Calculations on neutral antisite magnesium on the germanium sublattice in Ge1 Mg1 O8 P2 [C2/m] (48-atom simulation cell, with respect to the elemental phases) with HSE06 (remark: doubtful: it includes the strain energy of another functional's geometry) yield an E_form of 1.52 eV.
With PET-OMat-S (machine-learned potential), we obtain for a neutral antimony vacancy defect (site 1 of 7) in Al6 In1 Sb7 [R3m] (42-atom simulation cell, with respect to the elemental phases) an E_form of 3.26 eV.
With LDA, we obtain for a neutral Te vacancy (site 6 of 9) in Zn10STe9 [P1] (40-atom cell, from the pure elements) (remark: doubtful: it includes the strain energy of another functional's geometry) an E_form of 3.31 eV.
Calculations on a neutral Ag vacancy (site 1 of 3) in Ag5F6 [C2/m] (33-atom cell, Ag-rich) with PET-OMAD-S (machine-learned potential) yield an E_form of 0.45 eV.
With PBEsol, we obtain for a neutral sodium vacancy defect (site 2 of 2) in Ge1 Hf1 Na2 Se4 [P2/m] (32-atom simulation cell, with respect to the elemental phases) an E_form of 1.80 eV.
Calculations on a neutral calcium vacancy defect in Ca1 Ge1 P1 Rh2 [I4mm] (25-atom simulation cell, with respect to the elemental phases) with OFR2 (remark: doubtful: it includes the strain energy of another functional's geometry) yield an E_form of 2.78 eV.
With LDA, we obtain for a neutral indium vacancy defect (site 2 of 4) in In3 S2 Se2 [R3m] (28-atom simulation cell, with respect to the elemental phases) (remark: doubtful: it includes the strain energy of another functional's geometry) an E_form of 1.17 eV.
Calculations on a neutral magnesium vacancy defect in Al2 Au4 Mg1 Sc1 [R-3m] (32-atom simulation cell, with respect to the elemental phases) with r2SCAN yield an E_form of 1.02 eV.
With vdW-DF3-opt1, we obtain for the neutral selenium self-interstitial in Mo3 Se5 Te3 W1 [Pm] (24-atom simulation cell, with respect to the elemental phases) (remark: doubtful: it includes the strain energy of another functional's geometry) an E_form of 2.17 eV.
Calculations on a neutral P interstitial in Na3Ba3PBi2 [P31m] (27-atom cell, from the pure elements) with PET-OMat-S (machine-learned potential) yield an E_form of -0.02 eV.
Calculations on a neutral zirconium vacancy defect (4-fold site) in O8 Si1 Zr3 [I-42m] (24-atom simulation cell, with respect to the elemental phases) with optB86b-vdW (remark: doubtful: it includes the strain energy of another functional's geometry) yield an E_form of 16.52 eV.
With SOGGA11, we obtain for a neutral Ge-on-Ga antisite (site 3 of 3) in Sr2ZnGa4Ge3 [P-4m2] (30-atom cell, from the pure elements) (remark: doubtful: it includes the strain energy of another functional's geometry) an E_form of 0.15 eV.
Calculations on a neutral N interstitial in Y3Sc3IrTe2 [P31m] (27-atom cell, from the pure elements) with BLYP (remark: doubtful: it includes the strain energy of another functional's geometry) yield an E_form of -2.82 eV.
With rev-vdW-DF2, we obtain for a neutral platinum vacancy defect (next to 4 Se and 2 Te) in Pt2 Se3 Te1 [P1] (36-atom simulation cell, with respect to the elemental phases) (remark: doubtful: it includes the strain energy of another functional's geometry) an E_form of 1.90 eV.
Calculations on a neutral cobalt vacancy defect (next to 12 Co) in Co7 Ir1 [Fm-3m] (Ir-rich environment, 32 atoms per supercell) with r2SCAN yield an E_form of 1.58 eV.
With PBEsol, we obtain for neutral antisite antimony on the hafnium sublattice (4-fold site) in Hf5 Sb3 [Fmmm] (Hf-rich environment, 32 atoms per supercell) an E_form of 4.70 eV.